First-principles data

Formula; Case; Theory; Remark; Product-state length of the new O-H bond [Å]
amorphous SiO2 (4.1 OH/nm²); "etch step (*O)SiF3 + HCl(g) + H2O(g) → *OH + H2O(g) + SiClF3(g) (HCl breaking the last Si-O back bond, with H2O as the proton's relay; once the site has reacted with 2 HF), at a site where one Si atom starts bonded to F at 1.56, F at 1.57, F at 1.57, O at 1.60 Å, 1.45 nm² cell"; r2SCAN+rVV10; "one patch of a glass that a learned potential made; one site of one small amorphous model; the surface is metastable, as it has a lower form"; 0.97